- Ca2Pd3Ge [R-3m]: r2SCAN meta-GGA average Bader charge of Ca 1.35 e, average Bader charge of Pd -0.79 e, average Bader charge of Ge -0.32 e
- Cd(CH4N2S)2(SCN)2·2H2O [P-1, no. 2]: r2SCAN+rVV10 average Bader charge of Cd 1.15 e, average Bader charge of C 0.81 e, average Bader charge of O -1.23 e, average Bader charge of N -1.35 e, average Bader charge of H 0.52 e, average Bader charge of S -0.03 e